First-principles data

## trigonal Sn2TeS6 (space group P-31m, #162)
PET-OMat-S+D3(BJ) (machine-learned potential) results
second-order elastic constant C44: 8.76 GPa
Voigt-Reuss-Hill Poisson ratio ν_VRH: 0.253